Computed values

We ran rev-vdW-DF2 on a Fe substitutional on Ti in TiPtS$_2$Se$_2$ in P-3m1 (substituted fraction x = 1/4) and found that its average DOS within approximately ±0.4 eV of the Fermi level is 0.459 states/eV per atom, its near-E$_F$ spin polarization is -22.62 %, its total spin moment m$_s$ of the cell is 1.18 Bohr magnetons and its largest atomic spin magnetic moment is 1.237 Bohr magnetons.
We ran PET-OMAD-S (machine-learned potential) on a Pb substitutional on Na in NaLiTa$_2$O$_6$ in R3 (substituted fraction x = 1/4) and found that its energy of substitution is 2.70 eV.
In the lab, Pd (Fm-3m) shows a longitudinal speed of sound of 4540 m/s (fcc, 293 K), a transverse speed of sound of 2.005 km/s (cubic, 0 K) and a Debye temperature of 274 K (bulk value). When face-centered cubic Pd is calculated with SevenNet-l3i5 (machine-learned potential), the aggregate compressional wave velocity V$_P$ is 4.554 km/s, the speed of sound (shear waves, polycrystal) is 2.156 km/s and the elastic Debye temperature θ$_D$ is 289.9 K.
We ran DFT-r2SCAN on a neutral C interstitial in ZrTa2C3 in Pmmn (24-atom cell, from the pure elements) (remark: doubtful: it includes the strain energy of another functional's geometry) and found that its defect formation enthalpy ΔH$_f$ is 4.34 eV.
When the neutral Pt vacancy in FePtNi$_6$ in Fm-3m (32 atoms per supercell) is calculated with DFT-r2SCAN, the avg. 1NN radial relaxation around the defect (+ outward, − inward) is -0.045 Å and the maximum change in position of a host atom is 0.045 Å.
When neutral antisite S on the Se sublattice in W$_2$S$_3$Se in Pmm2 (24 atoms per supercell) is calculated with DFT-HSE06 (remark: doubtful: the step to a band edge, which was taken from another method's bands, may not hold here), the calculated largest energy gap near the Fermi level is 1.481 eV and the calculated energy separation between the highest filled and lowest empty states is 1.481 eV.
When AuCuSn$_2$ in P-3m1 is calculated with PET-OMat-S (machine-learned potential), the C$_{44}$ is 32.20 GPa.
When a (11-20)-oriented 2H-AlP surface (9.7 Å slab) is calculated with DFT-PBEsol, the surface formation energy is 0.91 J/m2.
We ran DFT-PBE on SnSi$_2$ in I4$_1$/amd (remark: doubtful: it includes the strain energy of another functional's geometry) and found that its E$_f$ is 0.30 eV/atom.
When a two-dimensional (2D) nanosheet of WSeTe in P-3m1 (1 ML) is calculated with DFT-PBE (remark: doubtful: it includes the strain energy of another functional's geometry), the E$_f$ is -0.23 eV/atom.
We ran DFT-r2SCAN on TiNb$_2$MoN$_4$ in P3m1 and found that its average DOS within approximately ±0.4 eV of the Fermi level is 0.388 states/eV per atom.
When Ge substituting for Si in Ti3C2Si in P63/mmc (1 in 8) is calculated with DFT-PBE, the energy of substitution is -0.09 eV.
When a (100)-oriented Cu$_2$NiSn surface in Pmmn (4.3 Å slab) is calculated with DFT-PBEsol, the surface formation energy is 1.22 J/m2.
When a Sb substitutional on Se (next to 1 Hg and 3 Mg) in MgHgSe$_2$ in P3m1 (Sb doping level: 12.5%) is calculated with DFT-r2SCAN, the a-axis lattice constant is 4.335 Å, the lattice parameter c is 7.067 Å, the average distance from the dopant site to its 4 nearest neighbors is 2.762 Å and the relative change in volume per atom is 3.113 %.
When O substituting for C (next to 6 Nb) in ZrNb3C4 in R-3m (1 in 16) is calculated with DFT-PBE (remark: doubtful: it includes the strain energy of another functional's geometry), the energy of substitution is -2.74 eV.
We ran DFT-PBEsol on a sheet of Zr2Ti2S5Se3 and found that its E$_{vac}$ − E$_F$ is 5.57 eV.
We ran DFT-PBEsol on a (010)-oriented SnS surface in Pnma (6.0 Å slab) and found that its surface formation energy is 0.49 J/m2.
We ran DFT (LDA) on neutral O at an interstitial site in cubic Ti$_2$C (supercell of 24 atoms, under carbon-rich conditions) (remark: doubtful: it includes the strain energy of another functional's geometry) and found that its defect formation enthalpy ΔH$_f$ is -6.66 eV.
We ran DFT-PBEsol on the neutral Ge vacancy in Mg$_2$SnGeO$_6$ in R3 (40-site supercell, all Δμ = 0 relative to the elemental phases) and found that its defect formation enthalpy ΔH$_f$ is 11.45 eV.
When In substituting for Cd in CdAl2SO3 in R-3m (1 in 4) is calculated with DFT-r2SCAN, the a-axis lattice constant is 6.295 Å, the lattice parameter c is 15.22 Å, the average distance from the dopant site to its 4 nearest neighbors is 2.232 Å and the relative change in volume per atom is 0.702 %.
We ran DFT-PBE on a Li substitutional on Zn in NaZnP in P4/nmm (doped at 1 in 8, biaxially strained by +3% in the (001) plane) and found that its a-axis lattice constant is 4.190 Å, its lattice parameter c is 6.786 Å, its average distance from the dopant site to its 4 nearest neighbors is 2.563 Å and its relative change in volume per atom is -0.089 %.
When neutral antisite Li on the Ag sublattice in Li$_3$Ag in Fm-3m (supercell of 32 atoms, under lithium-rich conditions) is calculated with SevenNet-l3i5 (machine-learned potential), the defect formation enthalpy ΔH$_f$ is 0.19 eV.
We ran DFT-r2SCAN on the (100) surface of In3Al2As2Sb3 in Imm2 (4.4 Å film) and found that its electron affinity (EA) is 3.82 eV.
When a (010)-oriented Ti$_2$SO surface in Imm2 (12.2 Å slab) is calculated with DFT-PBEsol, the E$_{vac}$ − E$_F$ is 3.65 eV.
When Ba substituting for La in CeLaFe2Si2 in P4mm (1 in 4) is calculated with DFT-PBEsol, the a-axis lattice constant is 4.032 Å, the lattice parameter c is 6.986 Å, the average distance from the dopant site to its 10 nearest neighbors is 3.292 Å and the relative change in volume per atom is 2.386 %.
When ZnSc$_2$O$_4$ in R3m is calculated with MACE-MPA-0 (machine-learned potential), the C$_{44}$ is 47.95 GPa, the Γ-point frequency of the computational cell's topmost phonon branch is 610.4 cm⁻¹, the Poisson's ratio (Hill) is 0.332, the aggregate compressional wave velocity V$_P$ is 7.304 km/s, the speed of sound (shear waves, polycrystal) is 3.660 km/s and the elastic Debye temperature θ$_D$ is 530.6 K.
We ran DFT-PBE on InSn in P6$_3$/mmc and found that its a-axis lattice constant is 4.506 Å, its lattice parameter c is 6.823 Å, its density is 6.464 g/cc, its avg. NN distance r$_{NN}$ is 3.111 Å and its minimum atomic pair distance r$_{min}$ is 3.111 Å.
When CoSi (P213) is measured, the work function is 4.87 eV (polycrystal). We ran DFT-PBEsol on the (001) surface of B20 CoSi in P213 (6.6 Å film) and found that its E$_{vac}$ − E$_F$ is 4.65 eV.
When a (11-20)-oriented Al$_2$PAs surface in R3m (7.9 Å slab) is calculated with DFT-PBEsol, the avg. NN distance r$_{NN}$ is 2.367 Å, the film thickness t from the outermost nuclear positions is 6.586 Å and the minimum atomic pair distance r$_{min}$ is 2.331 Å.
We ran DFT-PBE on the neutral Sc vacancy in LiNbO3-type ScFeO$_3$ (40 atoms per supercell) and found that its total spin moment m$_s$ of the cell is 3 Bohr magnetons and its largest atomic spin magnetic moment is 3.665 Bohr magnetons.
We ran LAK on a (111)-oriented SnF$_2$ surface in Fm-3m (13.4 Å slab) and found that its calculated E$_g$ is 3.83 eV.
We ran DFT (LDA) on InPbTe$_2$ in P4/mmm and found that its average DOS within approximately ±0.2 eV of the Fermi level is 0.404 states/eV per atom and its average Fermi velocity is 5.712 10⁵ m/s.